Calculated properties

| compound | case | theory | remark | infrared intensity (per cell, field normal to the surface) [km/mol] |
|---|---|---|---|---|
| otherwise H-saturated Si(110) surface | band of the Si-H stretch of SiH bonded to three Si (2 modes per cell) at the reacting site after the step Ga(CH3)3(g) → Ga(CH3)2* + CH3* (at two bonded surface atoms (bare Si and bare Si)), 1.3 nm² cell | rev-vdW-DF2 | not checked against measurements; the product may have lower forms | 20 |
| a-SiO₂ with 4.1 surface OH sites per nm² | band of the antisymmetric Si-C stretch of CH3 bonded to Si (mixed with the rock of CH3 bonded to Si; motion of the slab's own bonds; 2 modes per cell) at the reacting site after the step O-H* + SiMe3Cl → O-SiMe3* + HCl, 1.5 nm² cell | rev-vdW-DF2 | not checked against measurements; one small patch, and a learned potential made the glass; the product may have lower forms; less sure, as it couples to atoms that were held | 32 |
| β-Si₃N₄(0001) (OH: 6.0 nm⁻², NH: 6.0 nm⁻²) | band of the antisymmetric Hf-Cl stretch of Cl bonded to Hf (2 modes per cell) at the reacting site after the step O-H* + HfCl4 → O-HfCl3* + HCl, 1.5 nm² cell | rev-vdW-DF2 | not checked against measurements; the product may have lower forms; less sure, as it couples to atoms that were held | 10 |